PBEsol gives Al₃Ti₂ in P4/m, No. 83 a lowest optical phonon at the zone centre (negative if imaginary) of 186.3 cm⁻¹, a resistivity from phonons at 300 K (in the basal plane) of 28.79 μΩ cm, a resistivity from phonons at 300 K (along c) of 38.69 μΩ cm, an electron-phonon coupling constant λ of 0.276 and an electrons' mean free path at 300 K of 5.700 nm.